Calculated properties

r2SCAN gives Sc2Ga2Al (P4/mbm) a resistivity–mean free path product along the worst axis of 17.2 ×10⁻¹⁶ Ω m².

r2SCAN+rVV10 gives NiRhTe4 (P2/m) a resistivity–mean free path product along the worst axis of 34.7 ×10⁻¹⁶ Ω m².